{"compound": "(10-10) wurtzite aluminum arsenide surface", "space_group": "P63mc, no. 186", "system": "3.5 Å thick layer", "experimental value": "AlAs (zincblende, F-43m): electron affinity 3.5 eV (298 K)", "method": "r2SCAN", "electron affinity (EA) [eV]": 2.97}
{"compound": "(100) θ-alumina surface", "space_group": "C2/m, no. 12", "system": "11.6 Å thick layer", "experimental value": "Al2O3 (phase not stated): electron affinity 1.92 eV", "method": "PBE+D4", "electron affinity (EA) [eV]": 2.59}
{"compound": "clausthalite (lead selenide)", "system": "(001) face, 15.3 Å thick layer", "experimental value": "PbSe (Fm-3m): electron affinity 4.2 eV", "method": "LDA", "electron affinity (EA) [eV]": 4.13}
{"compound": "WSSe", "space_group": "R3m, no. 160", "system": "sheet, layer count 3", "method": "r2SCAN+rVV10", "remark": "doubtful", "electron affinity (EA) [eV]": 3.38}
{"compound": "(010) Sc2GaN3 surface", "space_group": "Immm, no. 71", "system": "6.7 Å thick layer", "method": "revPBE", "electron affinity (EA) [eV]": 2.97}
{"compound": "(010) PbSn2O3 surface", "space_group": "P21/m, no. 11", "system": "3.9 Å thick layer", "method": "PBEsol", "electron affinity (EA) [eV]": 3.39}
{"compound": "(010) Sr3P4 surface", "space_group": "Fdd2, no. 43", "system": "8.6 Å thick layer", "method": "HSE06@PBE", "electron affinity (EA) [eV]": 1.83}
{"compound": "B4C2SeS", "system": "sheet", "method": "HSE06@PBE", "remark": "doubtful", "electron affinity (EA) [eV]": 2.79}
{"compound": "galena (lead sulfide)", "space_group": "Fm-3m, no. 225", "system": "(001) face, 18.1 Å thick layer", "experimental value": "PbS (Fm-3m): electron affinity 4.6 eV (300 K)", "method": "PBE", "electron affinity (EA) [eV]": 3.34}
{"compound": "indium antimonide (InSb)", "system": "(110) film, ca. 9 Å thick", "method": "PBEsol+D3(BJ)", "electron affinity (EA) [eV]": 3.69}
{"compound": "As2Se2S", "system": "sheet", "method": "LDA", "electron affinity (EA) [eV]": 3.69}
{"compound": "SnSSe", "system": "sheet", "method": "MS2", "remark": "doubtful", "electron affinity (EA) [eV]": 5.23}
{"compound": "(11-20) InGa2ScN4 surface", "space_group": "P3m1, no. 156", "system": "6.7 Å thick layer", "method": "LDA", "electron affinity (EA) [eV]": 3.66}
{"compound": "(110) zincblende tantalum carbide surface", "system": "6.8 Å thick layer", "method": "r2SCAN", "electron affinity (EA) [eV]": 4.04}
{"compound": "(11-20) InAlZnO4 surface", "space_group": "R3m, no. 160", "system": "8.2 Å thick layer", "method": "PBE", "electron affinity (EA) [eV]": 4.40}
{"compound": "ordered Hf0.5Zr0.5Se2", "space_group": "P21/m, no. 11", "system": "sheet, layer count 2", "method": "HSE03", "electron affinity (EA) [eV]": 5.04}
{"compound": "(010) Na2MnCl4 surface", "space_group": "Pbam, no. 55", "system": "11.8 Å thick layer", "method": "BLYP", "electron affinity (EA) [eV]": 3.17}
{"compound": "PbCa2F6", "space_group": "P-3m1", "system": "(10-10) surface, 13.7 Å film", "method": "PBEsol+D3(BJ)", "electron affinity (EA) [eV]": 1.62}
{"compound": "(110) zincblende boron nitride surface", "system": "7.6 Å thick layer", "experimental value": "BN (cubic, F-43m): electron affinity -0.3 eV", "method": "LAK", "electron affinity (EA) [eV]": 3.54}
{"compound": "(0001) ordered Si0.5Sn0.5 surface", "space_group": "P63/mmc, no. 194", "system": "d_slab = 6.9 Å, hydrogen termination", "method": "TPSS", "electron affinity (EA) [eV]": 3.94}
{"compound": "rutile GeO2", "space_group": "P42/mnm", "system": "(100) surface, 6.7 Å film", "method": "HSE06@PBE", "electron affinity (EA) [eV]": 5.97}
{"compound": "(11-20) ordered InAs0.5P0.5 surface", "space_group": "P3m1, no. 156", "system": "8.4 Å thick layer", "method": "LDA", "electron affinity (EA) [eV]": 4.10}
{"compound": "α-GeTe", "space_group": "R3m", "system": "(11-20) surface, 8.5 Å film", "experimental value": "GeTe (R3m): electron affinity 4.2 eV (2e+20 carriers per cm³, from Al-Al2O3-GeTe junction, tunnelling)", "method": "PBE0@PBE", "electron affinity (EA) [eV]": 3.65}
{"compound": "(0001) α-quartz silica surface", "system": "5.4 Å thick layer", "experimental value": "SiO2 (amorphous): electron affinity 0.9 eV (298 K)", "method": "HSE06@PBE", "electron affinity (EA) [eV]": 4.32}